Relaxed structures from a DFT study of an ordered monolayer of the phosphonic acid C12H24F3O3P (R-PO(OH)2 → RPO3H* + ½ H2, R = 12,12,12-trifluorododecyl) on bare W(110)

They can include metastable forms, forms that only their symmetry keeps from distorting, and reference structures, such as a clean host or a free molecule. Many lattices were held, and may come from another functional. Learned potentials proposed many of the starting structures, and made any amorphous part.

A slab (12 C, 3 F, 23 H, 3 O, 1 P and 16 W atoms), relaxed in rev-vdW-DF2 with the first 8 atoms held:
58
Lattice="3.6504 5.1624 0 -3.6504 2.5812 0 0 0 42" pbc="T T F"
W -1.825 1.291 1
W 0.913 1.291 1
W 0 3.872 1
W 2.738 3.872 1
W 0 0 3.235
W -0.913 2.581 3.235
W 1.825 2.581 3.235
W 0.913 5.162 3.235
W -1.825 1.294 5.465
W -2.738 3.867 5.466
W 0.007 3.882 5.513
W 2.731 3.865 5.514
W -3.639 2.591 7.611
W -0.924 2.567 7.618
W -1.849 5.115 7.744
W 0.938 5.208 7.779
O 1.738 2.62 9.908
O 1.048 5.09 9.894
H -1.175 3.992 10.54
P 0.987 3.754 10.642
O -0.512 3.29 10.882
H 0.11 6.897 11.587
H -0.798 0.605 12.037
C 1.721 3.932 12.272
C 3.04 4.716 12.325
H 1.856 2.908 12.665
H 0.964 4.416 12.914
H -1.73 2.846 13.186
C -0.023 7.219 13.737
H 0.823 1.449 13.923
H 0.276 6.174 13.948
C -2.483 2.979 13.987
H 2.833 4.871 14.474
H 0.064 3.657 14.874
H -1.459 1.7 15.399
C -1.837 2.74 15.352
C -0.698 3.705 15.677
H -1.084 4.744 15.673
H -2.611 2.814 16.142
H 1.862 4.383 16.606
H 0.377 2.387 17.017
C -0.034 3.416 17.023
C 1.077 4.401 17.389
H 0.672 5.432 17.386
H -0.804 3.428 17.817
H -0.032 7.634 18.381
H 2.111 3.069 18.744
C 1.707 4.099 18.749
H -1.227 0.949 19.142
C 2.814 5.079 19.138
H 0.917 4.101 19.525
F -1.792 3.191 20.043
H 0.182 6.311 20.515
C -0.252 7.325 20.513
C -2.818 3.107 20.963
F 0.388 1.805 21.141
H 2.617 4.76 21.291
F -2.257 2.713 22.142
